First-principles data

gallium(III) nitride, Zn<sub>Ga</sub>-Cd<sub>Ga</sub> pair, charge -1, spin 1/2, about C1 symmetry, nucleus: Cd with 4 N at 2.15 to 2.22 Å, part of the defect, 2.22 Å from the atom with the most spin by PBEsol on HSE06 geometries (remark: the isotropic part lacks core polarization) => Fermi contact coupling constant of ¹¹¹Cd 133 MHz, b(¹¹¹Cd) [A∥ = a + 2b] -29.4 MHz